Computed values

Formula & Symmetry & System & Theory & Remark & Result \\
\hline
the gas-phase dissociative electron attachment e⁻ + GeMe3(OSiH3) → GeMe2(OSiH3) + CH3⁻ & - & - & CCSD(T)//ωB97X-D3(BJ) & not checked against measurements & thermochemical onset at 0 K 3.44 eV \\
bare GaP(110) & - & recoil ejection of P from the surface, kick along the outward normal to the P atom, which has 4 P-Ga bonds to the surface and lies 2.13 Å below the highest atom, 1.25 nm² cell at 0 K & r2SCAN+rVV10 on r2SCAN geometries & not checked against measurements & energy required to fully detach neutral P without re-optimisation of any atomic positions 7.41 eV \\
ZrSiO$_{4}$ & I4$_{1}$/amd & vacancy on the zirconium sublattice ($\mathrm{V_{Zr}}$), charge -1, spin 1/2, about C1 symmetry, nucleus: O with 1 Si at 1.70 Å and 1 Zr at 2.38 Å, with the most spin & DD-PBE0 on HSE06 geometries & this charge is never the stable one; the state is in doubt & a$_{iso}$(¹⁷O) -41.0 MHz; ¹⁷O anisotropic HFCC A$_{aniso}$ (A∥ = A$_{iso}$ + 2A_aniso) -131 MHz; ¹⁷O NQCC -14.9 MHz; net unpaired spin inside the atomic Voronoi polyhedron 0.892 electrons \\
zinc-blende SiC & - & platinum-on-silicon substitution ($\mathrm{Pt_{Si}}$), spin magnetic moments of 1 and 2 μB in charge states +1 and 0, respectively & r2SCAN meta-GGA & the spin is unsure; the carrier changes its orbital on the way; such barriers missed their lab check, and real ones can be far lower & non-radiative electron-capture barrier by Marcus theory, starting from charge state +1 0.28 eV; non-radiative hole-capture barrier by Marcus theory, starting from charge state 0 0.42 eV \\
adlayer of atomic C on Al/Cu-terminated η2-CuAl(001) (axes b < c < a) & - & cell cross-section 1.23 nm^2 & optB88-vdW//rev-vdW-DF2 & not checked against measurements; the surface itself rearranges; lies above a mixture of thinner and denser layers in rev-vdW-DF2 & average formation energy per adsorbate with respect to CH$_{4}$ and H$_{2}$ gases, 2.4 adsorbates/nm² 2.30 eV; average formation energy per adsorbate with respect to CH$_{4}$ and H$_{2}$ gases, 4.1 adsorbates/nm² 2.30 eV; average formation energy per adsorbate with respect to CH$_{4}$ and H$_{2}$ gases, 6.5 adsorbates/nm² 2.28 eV; average formation energy per adsorbate with respect to CH$_{4}$ and H$_{2}$ gases, 8.9 adsorbates/nm² 2.31 eV \\
ordered Hf$_{0.5}$Zr$_{0.5}$O$_{2}$ & Pc & tungsten-on-hafnium substitution ($\mathrm{W_{Hf}}$), polar orthorhombic phase, Hf and Zr in alternate (001) planes, charge -2, spin 1, about C1 symmetry, nucleus: Zr with 7 O at 2.04 to 2.27 Å, 3.42 Å from the atom with the most spin & PBEsol on HSE06 geometries & this charge is never the stable one & net unpaired spin inside the atomic Voronoi polyhedron 0.016 electrons \\
ligand-exchange pathway from MoO(CH$_{3}$)$_{2}$Cl$_{2}$ + Al(CH$_{3}$)$_{3}$ to MoO(CH$_{3}$)$_{3}$Cl + Al(CH$_{3}$)$_{2}$Cl in the gas phase & - & - & ωB97X-D3(BJ) & - & r_Mo–C (new bond in product 1) 2.11 Å; Mo–C Mayer bond order in the first product (new bond) 1.09; q$_{Hirshfeld}$(Mo) in product 1 0.78 e; r_Al–Cl (new bond in product 2) 2.11 Å; Mayer bond order of the second product's new aluminum–chlorine bond 1.14; charge on the aluminum centre in the second product by Hirshfeld partitioning 0.58 e \\
a-Si$_{2}$N$_{2}$O with coverages of 1.7 nm⁻² for NH$_{2}$, 3.4 nm⁻² for OH and 3.4 nm⁻² for NH & - & etch step (*N)(*O)2Si(NH2) + HF(g) → (*O)2SiF(NH2) + *NH (HF breaking the Si-N back bond, with a neighbouring group of the surface as the proton's relay), Si site, starting coordination 2 O (1.63, 1.64 Å) + 2 N (1.71, 1.72 Å), rupture of the 1.72 Å bond, lateral cell area 1.18 nm² & RPBE//r2SCAN+rVV10 & not checked against measurements; one patch of a glass that a learned potential made; one site of one small amorphous model; the surface is metastable, as it has a lower form & energy of adsorption before reaction (negative = favourable) -0.61 eV; ΔE$_{rxn}$ (separated reactants → product, best site found) -0.09 eV \\